Calculated properties

Compound, Case, Theory, WBI(Sn–O_leaving), net atomic charge of the tin centre from intrinsic atomic orbitals [e], q_IAO(leaving O) [e]
"intermediate in the aqueous cleavage of the Sn-O bond of Sn(OH)3-OGa(OH)2(H2O) (a cluster model of an oxide of In, Ga, Zn or Sn, such as IGZO or ITO) by H3PO4", "3 further explicit waters, etchant at 1 mol/L, a path on which the metal first binds the new group; at this point: with the bond whole and a new group other than water on the metal", ωB97M-V/SMD//B3LYP-D4, 0.40, 1.97, -0.83